Computed values

| Formula | Space group | System | Method | Remark | Result |
|---|---|---|---|---|---|
| aluminum nitride | - | substitutional germanium impurity at the aluminum site neighboring a substitutional titanium impurity at the aluminum site, ground-state configuration in each charge state | DFT-HSE06 | its two charges lie on unlike sites or axes; not checked against measurements | thermodynamic transition level ε(+1/-1) relative to the valence band maximum at a hydrostatic volumetric strain of -1.5% 4.462 eV; thermodynamic transition level ε(+1/-1) relative to the valence band maximum at a hydrostatic volumetric strain of +1.5% 4.341 eV; thermodynamic transition level ε(+1/-1) relative to the valence band maximum under -2% biaxial strain in the (001) plane 4.610 eV; thermodynamic transition level ε(+1/-1) relative to the valence band maximum under +2% biaxial strain in the (001) plane 4.175 eV; (+1/-1) charge transition level above the VBM at -1% strain under uniaxial stress along [100], most favorable defect orientation 4.446 eV; (+1/-1) charge transition level above the VBM at +1% strain under uniaxial stress along [100], most favorable defect orientation 4.363 eV |
| aluminum antimonide | - | substitutional iodine impurity at the antimony site | DD-RSH-CAM | spin-orbit coupling matters here, and is left out; a charge may not be stable | (0/2−) defect level above the top of the valence band 1.76 eV; (0/2−) defect level below the bottom of the conduction band 0.03 eV |
| interstitial hydrogen near the interface between GeO2 and Ge(110) | - | 2.4 Å deep in the Ge from interface 2, bonds to 2 Ge at charge +1 vs. 1 Ge at charge -1 | DFT-r2SCAN | one site in one model; one charge is only metastable; the same calculation in HSE06 missed its lab check | Fermi energy relative to the Ge VBM at which charge states +1 and 0 are equally stable 0.50 eV; Fermi energy relative to the Ge VBM at which charge states +1 and -1 are equally stable 0.27 eV |
| antipolar o-HfO2 (Pbca) with uncompensated V_O on 3.12% of O sites | - | clamping: polar-phase (001) plane at +2% biaxial strain, orientation: lowest in energy for this phase, cell: Hf32O62 | HSE06 on r2SCAN+rVV10 geometries | not checked against measurements | calculated E_gap (counting any defect levels) 2.15 eV |
| Cl-terminated Si0.5Ge0.5(100)-(2×1) (one Cl per dimer atom) | - | Si atom (in H8NSi3; bonded to 2 H and N, and to Cl of the surface) of reacted trisilylamine (split into ClH8NSi3 (with Cl from the slab, with no bond to the surface) and H (on Ge)), 0.82 nm⁻² coverage | r2SCAN on r2SCAN+rVV10 geometries | one random arrangement of the alloy; other products may be lower | Q_Bader of Si (ground state) 2.81 e; final-state Bader charge of Si, including the core-hole charge 2.23 e; increase in the adsorbate's Bader electron population with the core hole (an overestimate of the charge transfer) 0.39 |
| interstitial O near the interface of amorphous La2O3 on amorphous SiO2 | - | 3.3 Å into the amorphous La2O3 from interface 1, bonded to 3 La + 1 O at charge 0, bonded to 4 La at charge -2, Fermi level at the VBM of amorphous La2O3, against O2 molecules | DFT-r2SCAN | one site in one model; the defect moves or rebonds away from this site; not checked against measurements | formation energy, charge state -1 0.80 eV |
| fluorinated (-111)-oriented slab of monoclinic ZrO2 with 18.0 × 10¹⁴ fluorine atoms per cm² | - | reaction Zr(CF3COO)* + F* + CF3COOH(g) → Zr(CF3COO)2* + HF(g) at a top Zr atom (originally bonded to 6 F; already out on the surface, 6.4 Å from its lattice site), reconstructed surface, 1.33 nm² cell | RPBE//r2SCAN+rVV10 | not checked against measurements; a state may be metastable; the surface has many rebuilt forms, and lower ones may exist; the surface is metastable, as it has a lower form | reaction energy ΔE for taking up the ligand 0.40 eV |
| Al7BN8 | Cm | substitutional lead impurity at the aluminum site, alloy with ordered site occupancy, 4b crystallographic site with 4 adjacent nitrogen atoms, 1.90 Å away on average | DFT-r2SCAN | - | Bader charge on Pb for defect charge state q = +1 1.60 e; Bader charge on Pb for defect charge state q = 0 1.20 e; Bader charge on Pb for defect charge state q = -1 0.94 e |
| reaction N2H4* → 2 NH2* on Ir(211) precovered with 1.6 hfac per nm² | - | 1.82 nm² cell, hfac: hexafluoroacetylacetonate | r2SCAN+rVV10//rev-vdW-DF2 | the same calculation in rev-vdW-DF2 missed its lab check on clean surfaces' barriers; the clean surface's cell may differ in width | transition-state destabilisation relative to the clean surface, both energies referenced to the gas (positive = less stable) -0.60 eV |
| amorphous oxide of Ga and Zn in the atomic ratio 1:1 | - | Zn atom (bonded to 3 O and 1 H; to 4 O without the defect; 1.72 Å from the defect) at interstitial H (charge -1; as H on metal; nearest metals Zn at 1.7 Å, Zn at 1.7 Å, Zn at 3.2 Å, Ga at 3.3 Å and Ga at 3.3 Å) | LAK on r2SCAN geometries | such values missed their lab check; a learned potential made the glass; usually not the lowest form at this charge | C_Q (e²qQ/h) of ⁶⁷Zn -10.4 MHz |
| initially clean Al(111) with 3.6 F atoms added per nm² | - | recoil ejection of AlF from the surface, outward normal kick, whole AlF moiety, anchored by 3 Al-Al and 2 Al-F back-bonds, Al 1.57 Å below the highest atom, 0.83 nm² cell, 0 K | r2SCAN molecular dynamics | not checked against measurements | kinetic energy left in the outward centre-of-mass motion of AlF once free of the surface, estimated for a recoil of 5.645 eV 0.18 eV |
| TiN(111) with a full NH adlayer extending the nitrogen sublattice | - | B atom (in BCl2; bonded to 2 Cl, and to N of the surface) of the adsorbed product of the step N-H* + BCl3 → N-BCl2* + HCl, 1.08 nm⁻² coverage | RPBE ΔSCF on r2SCAN+rVV10 geometries | its lab check passed, but had no case like this; an idealized termination; the product may have lower forms | EB(B 1s) (EF = 0, calibrated to one experimental line) 191.54 eV |
| amorphous oxide of Ga and Zn in the atomic ratio 5:1 | - | O atom (bonded to 3 Ga; 2.66 Å from the defect) at an O vacancy (charge 0; the missing O was bonded to 3 Ga; nearest metals Ga at 1.5 Å, Ga at 1.5 Å, Ga at 2.4 Å, Ga at 2.9 Å and Ga at 3.3 Å) | DFT-r2SCAN | not checked against measurements; a learned potential made the glass; with the core hole its sign may differ | initial-state oxygen 1s core-electron binding energy minus its mean value in the film without defects -0.27 eV; initial-state O 1s core-level shift (CLS) from the same atom's binding energy in the pristine structure -0.09 eV |
| RhCl(PF3)2* + Al* -> Rh(PF3)2* + AlCl* on Rh (100) | - | - | harmonic transition-state theory on rev-vdW-DF2 | this method missed its lab check on barriers; a ligand is bound by another atom than usual; the barrier may be far too high, as the path may not begin at the reactant's lowest pose | log10 of the site-normalized backward rate constant in s⁻¹ at unit coverages, 300 °C 4.6 |
| fifth transition state in the aqueous cleavage of the Si-Si bond of SiH(NH2)2-SiH3 (a cluster model of silicon-rich nitride) by water | - | 3 further explicit waters, in pure water, associative path; at this point: H transfer | B3LYP-D4/C-PCM | - | Si–Si(leaving group) distance 4.273 angstrom; magnitude of the imaginary wavenumber 1133 1/cm |
| calcium fluoride | Fm-3m | interstitial potassium, μi = μi(pure element) for every species | r2SCAN with HSE06 band edges | a lower state may be missing; not checked against measurements | ΔHf (EF = E_VBM + Eg/2) 0.38 eV; energetically most favorable charge state, Fermi level halfway between VBM and CBM 1 e |
| loss of one O atom from adsorbed MoO2F2 to the Mo(110) surface, leaving MoOF2* and O*, at a zinc precoverage of 14.3 atoms per nm² | - | slab area 1.12 × 10⁻¹⁴ cm² per cell | harmonic transition-state theory on RPBE//rev-vdW-DF2 | the barrier may be too high, as the path starts above the reactants' lowest state; may be too fast, as any rise to the separated fragments isn't counted | log10(kf/s⁻¹) at 200 °C -1.1; log10(kf/s⁻¹) at 300 °C 1.4; log10(kf/s⁻¹) at 400 °C 3.2; log10 of the reaction probability per gas-surface collision at 300 °C -16.7 |
| regular As-As bond with an added H atom near the Al2O3/As-terminated In0.5Ga0.5As(001) interface | - | in In0.5Ga0.5As, 1.2 Å from the lower As-terminated In0.5Ga0.5As(001)/Al2O3 interface (no. 2) | HISS | one site in one model; shallow levels aren't counted; the passivant doesn't stay bonded at the defect; includes a wider rearrangement of the stack | thermodynamically stable charge state for EF at the In0.5Ga0.5As valence band maximum 1 e; stable charge state for the Fermi level at the In0.5Ga0.5As conduction band minimum -1 e |
| gas-phase abstraction Ru(MeCp)2 + Cl → Ru(cyclo[C(CH2)CHCHCHCH])(MeCp) + HCl | - | - | ωB97X-D3(BJ) | - | reaction entropy ΔSr (298 K, 1 bar) 30.1 J/(mol K); reaction zero-point energy change ΔE_ZPE -18.7 kJ/mol |
| HfO2:(Y,V) in the polar Pca2₁ phase, on 9.38% and 9.38% of cation sites respectively | - | stress-free, single Hf26Y3V3O64 special quasirandom structure, collective polarization reversal through the Pbcm intermediate with oxygen crossing the cation planes | DFT-PBEsol | not checked against measurements | ferroelectric switching barrier 119.8 meV per formula unit; ΔE(reversed − initial), same dopant site occupancy 7.6 meV per formula unit; Ps = ΔP/2 along the c axis 79.1 μC/cm2 |
| α-cristobalite SiO2(101) slab with 4.9 single Si–OH groups per square nanometer of surface | - | reaction La-O-H* + Zr(NMe2)4 → La-O-Zr(NMe2)3* + HNMe2 (next cycle's ligand exchange; following O-H* + LaCp3 → O-La(C5H5)2* + CpH and then O-La(C5H5)2* + H2O → O-La(C5H5)(OH)* + CpH and then O-La(C5H5)(OH)* + H2O → O-La(OH)2* + CpH; the grafted La is bonded to two O and two OH of the surface), simulation box cross-sectional area: 1.63 nm2 | HSE06-D3(BJ)//r2SCAN+rVV10 | not checked against measurements; includes a rearrangement of the surface; other bonds change too; the starting surface has a lower form | adsorption energy E_ads of the reactant (negative = exothermic) -2.62 eV |
| Si(100)-(2×1), with one H on each dimer atom | - | Mo atom (bonded to O and 4 Cl) of intact adsorbed MoOCl4, coverage 0.85 per nm² | HSE06 ΔSCF on r2SCAN+rVV10 geometries | not checked against measurements; partly dissociated, with a bond stretched by over 18%; at best metastable, as a reacted form is lower; a bond of the surface opens; less sure, as electrons probably drifted into a level that the hole pulls down; about the mean of a spin-split line; less sure for a transition metal in a compound | Mo 3d5/2 core-level shift relative to Mo bonded to O and 4 Cl in gas-phase MoOCl4 -5.00 eV |
| freestanding Hf0.5Zr0.5O2 membrane with (100) faces and 6 cation layers, derived from the polar oIII polymorph (Pca2_1) | - | c-axis polar, Hf and Zr planes alternating, 1×2 supercell, no adsorbates, 2 Nd replacing Hf plus 1 O vacancy per 51 Å² cell, dopants in the mid-film layers | r2SCAN on r2SCAN+rVV10 geometries | not checked against measurements; the doped film is only metastable | Nd incorporation energy from hexagonal Nd2O3 with monoclinic HfO2 formed 0.729 eV per Nd |
| near-interface Ga_As in an Al2O3/GaAs(001) stack with an As-terminated GaAs surface | - | 6.5 Å into the GaAs from interface 2, the lower As-terminated (001) face of GaAs against Al2O3, at a site bonded to 4 Ga | HISS | one site in one model; shallow levels aren't counted | thermodynamically stable charge state for EF at the GaAs valence band maximum 1 e; stable charge state for the Fermi level at the GaAs conduction band minimum -2 e |